First-principles data

| Compound | Symmetry | Case | Functional | Result |
|---|---|---|---|---|
| monoclinic SrBa3AsSe2I | Pm | - | B3LYP | K_0 30 GPa |
| rhombohedral AlGa4PAs4 | R3m | -2.25% equibiaxial strain in (0001), other strain components zero | DFT-PBEsol | wavenumber of the lowest-lying optical phonon at the Brillouin zone centre (negative if imaginary) 43.81 cm^-1 |
| trigonal Pb6S3Se2Te | P3m1 | - | DFT-HSE06 | computed electronic band gap 1.47 eV |
| monoclinic W5MoNb4Al2 | Cm | - | PET-MAD-S 1.6 (machine-learned potential) | Hill-averaged shear modulus G_H 73.76 GPa; Hill-averaged Young's modulus 196.1 GPa; max. Γ phonon freq. (computed cell) 326.6 cm^-1; mixing energy relative to AlNb2Mo3 and AlNb2W3 in the Cmmm structure 4.626 meV per atom; Voigt-Reuss-Hill Poisson ratio ν_VRH 0.329; longitudinal acoustic velocity (polycrystalline average) 4.863 km s⁻¹ |